1. Bi₅SbTe₉, 2D sheet: optB88-vdW hole mass (harmonic mean over directions) 0.534 m_e
2. HgAsNI2 (space group Amm2): rev-vdW-DF2 (remark: doubtful) lattice constant b 11.08 Å
3. Mg2PCl (space group R3m): PET-OMat-S+D3(BJ) (machine-learned potential) elastic constant C44 11.61 GPa, Poisson's ratio (Hill average) 0.340
4. Hg₂SSe (space group P3m1, no. 156): SevenNet-l3i5 (machine-learned potential) bulk modulus 45 GPa
5. C2Si3 (space group Cm), -1.2% uniaxial strain along [100]: DFT-PBEsol longest distance from C to its first shell of neighbours 1.926 Å, mean transverse strain 0.340 %
6. NbMnN (space group I41md): WC (remark: doubtful: it includes the strain energy of another functional's geometry) energy of formation -0.70 eV/atom
7. L12 MnNi3 (space group Pm-3m): DFT-PBE net moment 1.23 μB/atom; vs measured: saturation moment per atom = 1.1 μB (Cu3Au type, 0 K, ordered)
8. orthorhombic NaO₄Cl: PBE0@PBE computed smallest direct gap 8.810 eV
9. GeTe (germanium telluride), 2D sheet, biaxial strain ε_∥ = +3%: RPBE energy relative to the unstrained cell 8.538 meV/atom, mean in-plane stress, positive in tension 0.956 N/m, hole mass (harmonic mean over directions) 0.168 m_e
10. ZrN (zirconium nitride) (space group P6₃/mmc, no. 194), [0001] axis strained uniaxially by +1%: DFT-PBEsol density of states within about 0.2 eV of the Fermi level 0.278 states/eV per atom
11. nevskite (bismuth monoselenide), under biaxial strain of -0.5% in the (0001) plane: r2SCAN+D3(BJ) strain normal to the (0001) plane 0.659 %
12. PbSiCl₆ (space group C2, no. 5), [100] axis strained uniaxially by +2.4%: PBE+D3(BJ) hole mass (harmonic mean over directions) 2.268 m_e, energy relative to the unstrained cell 0.590 meV/atom, uniaxial stress, positive in tension 0.342 GPa
13. SnPbSi6 (space group R3m): PET-OMAD-S (machine-learned potential) bulk modulus 68 GPa
14. IrPt4Al7 (space group P2/m), at 8 GPa: DFT-PBE volume 16.5 Å³/atom
15. strontium tin lead oxide (Sr₂SnPbO₆) (space group Fm3̄m, no. 225): PBE0 computed band gap 2.05 eV
16. GeHfO₄ (space group P321, no. 150): DFT-PBEsol (remark: doubtful) hole mass (harmonic mean over directions) 3.534 m_e
17. lutetium gallium aluminum oxide (LuGa₂AlO₆) (space group R3, no. 146): DFT-PBEsol (remark: doubtful) mean distance from the Lu site to its 6 nearest neighbours 2.190 Å
18. Pd3Ga (space group Pm-3m): LAK density of states within about 0.2 eV of the Fermi level 0.791 states/eV per atom, mean Fermi velocity 3.533 10⁵ m/s
19. rutile niobium dioxide: MACE-MPA-0 (machine-learned potential) shear modulus (Hill average) 72.56 GPa, Young's modulus (Hill average) 196.9 GPa, elastic constant C11 298.4 GPa, elastic constant C12 209.2 GPa, elastic constant C13 190.9 GPa, elastic constant C33 292.5 GPa; vs measured: NbO2 (tetragonal, I41/a): shear modulus = 97.19 GPa (296 K, Hill average from single-crystal constants, ultrasonic pulse)
20. indium aluminum antimonide (InAlSb₂) (space group Cm, no. 8), [010] axis strained uniaxially by -1%: MACE-MPA-0 (machine-learned potential) energy relative to the unstrained cell 0.312 meV/atom, uniaxial stress, positive in tension -0.379 GPa
21. moissanite-6H (silicon carbide), starting from the P63mc structure: DFT (LDA) energy of formation -0.26 eV/atom; vs measured: formation enthalpy = -65.2 kJ/mol (6H, 298 K)
22. Cu2CdSnO4 (space group P4mm): rVV10 (remark: doubtful) net moment 0.04 μB/atom
23. Al3PAsSb (space group Imm2): GW (G₀W₀@PBE) computed band gap 1.72 eV
24. strontium zirconium lead oxide (Sr₂ZrPbO₆) (space group Amm2, no. 38): DFT-HSE06 computed band gap 1.83 eV